Calculated properties

Compound, Symmetry, Method, m_e* [m0]
La3Gd5O12, I212121, r2SCAN, 0.70
Li4AlAsO6, C2, r2SCAN, 0.77
FrH, "Pm-3m, no. 221", r²SCAN+rVV10, 0.31
LiGaGeO4, R-3, r2SCAN, 0.44
kovdorskite (Mg2(PO4)(OH)·3H2O), -, r2SCAN, 0.49
RbPCl6, C2/c, r²SCAN+rVV10, 3.40
CsIn2Sn2Cl7, "Imm2, no. 44", r²SCAN+rVV10, 1.30
CuScS2, "P3m1, no. 156", r2SCAN, 0.86
Li6RuH8, "Fm-3m, no. 225", r2SCAN, 0.50
RbAgSe, P-6m2, r²SCAN+rVV10, 0.10
TmAcWO6, "P312, no. 149", r2SCAN, 2.40
BiWSbO6, "C2, no. 5", r2SCAN, 1.50
Na2LiCrCl6, R3, r²SCAN+U, 5.20
YScW2N6, "C2/c, no. 15", r2SCAN, 1.30
CsTl3(SeO3)2, P-3, r2SCAN, 1.40
CsTl3Cl4, "Cmmm, no. 65", r²SCAN+rVV10, 0.47